First-principles data

rev-vdW-DF2 gives Pb2Ge2SSeTe2 (space group Pmm2) (remark: doubtful: the gap is so narrow that the bands may be inverted) an effective mass of electrons of 0.15 m0.
rev-vdW-DF2 gives a sheet of TlI (space group Cmcm) (4 layers) a valence band maximum below the vacuum level of 5.24 eV. As measured, TlI (Cmcm) has an ionisation energy of 5.6 eV (p-type).
LDA gives GeSi2N4 (space group P2_1/m) (remark: doubtful: it includes the strain energy of another functional's geometry) a ΔEf of -1.14 eV atom⁻¹.
rev-vdW-DF2 predicts that a neutral Si vacancy (site 2 of 4) in TiTaSi4 (space group Amm2) (30-atom cell, from the pure elements) (remark: doubtful: it includes the strain energy of another functional's geometry) has a formation energy E_f of -0.54 eV.
MS2 gives a neutral Li vacancy in Li2HfF6 (space group P-31m) (27-atom cell) a total magnetic moment per cell of 1 μB and a largest local spin magnetic moment μ_spin of 0.072 μB.
GFN1-xTB (tight binding) gives Ga2BAl3As6 (space group P31m) a G_Hill of 34.80 GPa, a Young's modulus (Voigt–Reuss–Hill average) of 90.00 GPa and a max. Γ phonon freq. (computed cell) of 532.3 cm-1.
PET-OMat-S (machine-learned potential) predicts that a Bi atom occupying a Ge lattice site (Bi_Ge) in Ge3Hf3N8 (space group P-6) (1/6 substitution) has a substitutional energy of 2.94 eV.
LDA predicts that a sheet of Ta3Te2S4 (remark: doubtful: it includes the strain energy of another functional's geometry) has a ΔEf of -0.84 eV atom⁻¹.